DFT results

r2SCAN meta-GGA gives Mg₂PAs₃ (space group Cmc2₁) a mean atomic volume of 24.4 Å³/atom. HSE06 hybrid DFT gives the potassium barium platinum oxide K₂BaPtO₄ (space group I-4m2) a formation energy from the elements of -1.35 eV atom⁻¹. r2SCAN meta-GGA gives intermetallic Pt₂Cu₃Ni₃ (space group Fmmm) a D(E) averaged from about 0.4 eV below to about 0.4 eV above EF of 0.969 states/eV per atom, a spin polarization ratio near the Fermi energy of -49.35 %, an ω_max(Γ) of the simulation cell of 266.5 cm^-1, a largest local spin magnetic moment μ_spin of 0.743 μB and a mixing energy relative to PtNi₃ and PtCu₃ in the Pm-3m structure of 57.31 meV atom⁻¹. PET-MAD-S 1.6 (machine-learned potential) predicts that the scandium aluminum nitride ScAl₄N₅ (space group I4/m) has a softest optical mode frequency at q = 0 (negative if unstable) of 300.7 cm^-1.